Computed values

* (0001) rhombohedral V$_{2}$Mo$_{2}$Al$_{3}$ surface [R$\bar{3}$m], 6.1 Å film: hybrid DFT (HSE06) theoretical E$_{g}$ 0.00 eV
* orthorhombic Sr$_{2}$PtH$_{6}$ [Cmce]: hybrid DFT (HSE06) theoretical E$_{g}$ 2.15 eV
* (11$\bar{2}$0) rhombohedral PtBi$_{2}$Se surface [R$\bar{3}$m], 4.0 Å film: HISS theoretical E$_{g}$ 0.00 eV
* triclinic ZrWTa$_{2}$C$_{4}$ [P$\bar{1}$]: HSEsol theoretical E$_{g}$ 0.00 eV